Calculated properties

We ran HSE06+D3(BJ) on an O vacancy near the interface of amorphous HfO2 on monolayer WS2 (4.3 Å into the amorphous HfO2 from interface 2, at a site bonded to 4 Hf) (remark: one site in one model; one charge is only metastable; includes a wider rearrangement of the stack; not converged with the cell's size; a lower structure may be missing; this method missed its lab check; includes rebonding) and found that its vertical +1 → +2 transition level above the valence band maximum of monolayer WS2 is 1.18 eV, its energy gained by relaxing the defect in charge state +2 from the geometry of charge state +1 is 1.83 eV and its mass-weighted distortion ΔQ (+2/+1) is 25.8 amu^½ Å.